OH-terminated a-WO3 (4.1 OH/nm²) as a model for tungsten native oxide, H2 adsorbed on a full inhibitor layer of (dimethylamino)trimethylsilane (bound by SiMe3(NMe2) + H* → SiC3H9* + C2H7N; 2.7 per nm²), 1.46 nm² cell by r²SCAN+rVV10 (remark: one patch of a glass that a learned potential made) => d_min(H_molecule–O_surface) 2.68 Å, net QTAIM (Bader) charge of the adsorbed species 0.00 e